With transition-state theory on r²SCAN+rVV10, we obtain for the reaction O-H* + RuO4 → O-RuO3(OH)* at a full inhibitor layer of 2,2,6,6-tetramethyl-3,5-heptanedione (enol) (bound by Hthd + OH* → C11H19O2* + H2O; 1.4 per nm²) on a-SiO2 slab with 4.1 surface OH per nm² (1.45 nm² surface unit cell, gas-phase pressure of 10 Pa) (remark: not checked against measurements; one patch of a glass that a learned potential made; the reference layer relaxed to a lower form; the slab has a lower form; with estimated vibrations) a log10 A (s⁻¹), reaction from the adsorbed state, 250 °C of 11.2 and a log10(k/s⁻¹) from the adsorbed state at 250 °C of -1.7.